{"compound": "monoclinic Cu2NpI6", "space_group": "C2/m, No. 12", "method": "r²SCAN+U+rVV10", "ωp [eV]": 1.00, "√⟨v_F²⟩ [×10⁵ m/s]": 1.63, "ρ0 × λ [×10⁻¹⁶ Ω m²]": 96.4, "lowest plasma frequency ωp [eV]": 0.31, "maximum Drude plasma frequency [eV]": 1.27, "ρλ product along the best axis [×10⁻¹⁶ Ω m²]": 65.5}
{"compound": "trigonal Ce2H2TeSe", "space_group": "P-3m1, No. 164", "method": "r²SCAN", "mean atoms-in-molecules (AIM) basin volume for Ce [Å³]": 20.2, "mean atoms-in-molecules (AIM) basin volume for H [Å³]": 8.6, "mean atoms-in-molecules (AIM) basin volume for Te [Å³]": 36.1, "mean atoms-in-molecules (AIM) basin volume for Se [Å³]": 30.0}
{"compound": "monoclinic PdAu2Bi2", "space_group": "C2/m, No. 12", "method": "r²SCAN", "cell volume per atom [A^3/atom]": 22.1}
{"compound": "PdAu3Al", "space_group": "C2/m", "method": "r²SCAN", "remark": "metallic, and in good metals electrons carry most of the heat", "B/G ratio": 4.43, "speed of longitudinal sound waves [km s⁻¹]": 3.58, "S-wave velocity VS [km s⁻¹]": 1.49, "average sound velocity [km s⁻¹]": 1.69, "Debye temperature [K]": 198, "minimal lattice thermal conductivity (k_min) [W m-1 K-1]": 0.57}
{"compound": "infinite-layer barium cuprate", "method": "r²SCAN", "partial DOS of Ba 5d states at EF per eV and Ba atom": 0.002, "partial DOS of Cu 3d states at EF per eV and Cu atom": 0.15, "partial DOS of O 2p states at EF per eV and O atom": 0.078}
{"compound": "monoclinic RuC3O3Br2", "space_group": "C2/m, No. 12", "method": "r²SCAN+rVV10", "cell volume per atom [A^3/atom]": 18.9}
{"compound": "Na2TlMnF8", "space_group": "C2/m", "method": "r²SCAN+U", "absolute local spin moment on Mn including SOC [μB]": 3.26, "total spin mag. moment incl. SO coupling [μB per formula unit]": 4.00}
{"compound": "triclinic FeTa2F12", "space_group": "P-1, No. 2", "method": "r²SCAN+U+rVV10", "elastic stiffness C11 [GPa]": 38.1, "elastic stiffness C12 [GPa]": 11.2, "elastic stiffness C13 [GPa]": 13.3, "elastic stiffness C22 [GPa]": 53.1, "elastic stiffness C23 [GPa]": 19.1, "elastic stiffness C33 [GPa]": 37.4}
{"compound": "tetragonal LaPt3P", "space_group": "P4mm, No. 99", "method": "r²SCAN", "K0 [GPa]": 167}
{"compound": "hexagonal Hf6MnAs2", "space_group": "P-62m, No. 189", "method": "r²SCAN", "normalized volume derivative of the magnetic moment, (V/M)(dM/dV)": 2.56, "bulk modulus of elasticity [GPa]": 128}
{"compound": "monoclinic Ce4TiO4Te4", "space_group": "C2/m, No. 12", "method": "r²SCAN", "ΔEf [eV atom⁻¹]": -2.70}
{"compound": "tetragonal MgIr4Al3", "space_group": "P4/mmm, No. 123", "method": "r²SCAN", "ωp [eV]": 6.08, "√⟨v_F²⟩ [×10⁵ m/s]": 12.1, "ρ0 × λ [×10⁻¹⁶ Ω m²]": 16.4, "lowest plasma frequency ωp [eV]": 5.99, "maximum Drude plasma frequency [eV]": 6.12, "ρλ product along the best axis [×10⁻¹⁶ Ω m²]": 16.0}
{"compound": "orthorhombic Na4AgBr5", "space_group": "Immm, No. 71", "method": "r²SCAN+rVV10", "shear modulus [GPa]": 13.8, "Young's modulus of elasticity [GPa]": 35.5, "Poisson's ratio ν": 0.29, "ρ [g/cm^3]": 3.96, "bulk modulus of elasticity [GPa]": 28.1, "universal elastic anisotropy (AU)": 0.60}
{"compound": "trigonal Ba3CeMn2O9", "space_group": "P-3m1, No. 164", "method": "r²SCAN+U", "spacing between the uppermost valence band and the next one of like spin [eV]": 0.01}
{"compound": "monoclinic NbNi4Al", "space_group": "C2/m, No. 12", "method": "r²SCAN", "partial DOS of Nb 4d states at EF per eV and Nb atom": 1.00, "partial DOS of Ni 3d states at EF per eV and Ni atom": 0.68, "partial DOS of Al 3p states at EF per eV and Al atom": 0.35}
{"compound": "HfFe4B2", "space_group": "P42/mnm", "method": "r²SCAN", "unscreened free-carrier plasma energy ħω_p [eV]": 3.82, "smallest eigenvalue of the unscreened plasma frequency tensor [eV]": 3.71, "lowest plasmon energy [eV]": 20.36, "−Re(ε)/Im(ε) at a wavelength of 633 nm": 0.15, "percentage of solar radiation absorbed by an opaque slab [%]": 40, "fraction of daylight transmitted by a 10-nm-thick film [%]": 23}